| crystal | symmetry | system | theory | remark | result |
|---|---|---|---|---|---|
| SSbScTe2 | - | sheet | LDA | doubtful | IP 5.39 eV |
| KO6ScTi2 | P4/mmm | - | r2SCAN | - | heat of formation -3.08 eV per atom |